Simulation summary

Crystal; Symmetry; Theory; Remark; Formation energy [eV atom⁻¹]
Au5BiS4; P-1; vdW-DF-C09; doubtful: it includes the strain energy of another functional's geometry; 0.0
rhombohedral Ge3Bi2Se3Te3; #160; LDA; doubtful: it includes the strain energy of another functional's geometry; -0.2